First-principles data

We ran MACE-MPA-0+D3(BJ) (machine-learned potential) on HfTiSn3S5Se5 (P3m1) ((0001) in-plane biaxial strain of -2.25%) and found that its volume is 22.1 A^3/atom.
When K2AuF4 (C2/m) (started as C2/m) is calculated with PBE (remark: doubtful), the c lattice constant is 6.661 angstrom and the minimum distance from Au to any other atom is 2.050 angstrom.
When In2AlP3 (P3m1) (biaxially strained by +2% in the (11-20) plane, cell otherwise fixed) is calculated with HSE06@PBE, the calculated E_g^dir is 1.416 eV.
We ran LAK on ordered Hf0.5Ti0.5Se2 (Cmmm) (remark: doubtful: it includes the strain energy of another functional's geometry) and found that its ΔE_f is -1.17 eV per atom.
When ScBiAl2O6 (R3) (-0.8% [0001] uniaxial strain) is calculated with PBE, the electron effective mass m* is 0.62 m_0.
When ZnCr2O4 (Fd-3m) (spins ferromagnetic) is calculated with PBEsol+U, the highest spin moment of any atom is 2.723 μ_B.
When ordered In0.5Ga0.5As (P-4m2) (fixed InGaP2 cell) is calculated with PBE, the bulk modulus K is 92 GPa.
When Hf2Al3C4 (P6_3/mmc) is calculated with revPBE, the mean density of states in a window of roughly ±0.4 eV centred on E_F is 0.099 states/eV per atom.